- zinc-blende SiGe in F-43m, Y on Si's site, an ordered alloy, charge 0, spin 1/2, about Cs symmetry, nucleus: Ge with 3 Si at 2.37 to 2.39 Å and 1 Y at 2.82 Å, part of the defect and with the most spin: DD-PBE0 on HSE06 geometries (remark: sensitive to the k-mesh; rough, as it's sensitive to the k-mesh; the isotropic part lacks core polarization) isotropic ⁷³Ge hyperfine coupling a -82.4 MHz, axial ⁷³Ge hyperfine coupling b (A∥ = a + 2b) -14.4 MHz
- rutile GeO2 in P42/mnm, Si on Ge's site next to a vacancy of Ge, charge -3, spin 1/2, about C1 symmetry, nucleus: Ge with 6 O at 1.77 to 1.95 Å, 3.55 Å from the atom with the most spin: PBEsol on HSE06 geometries (remark: the isotropic part lacks core polarization) isotropic ⁷³Ge hyperfine coupling a 1.30 MHz, axial ⁷³Ge hyperfine coupling b (A∥ = a + 2b) -0.04 MHz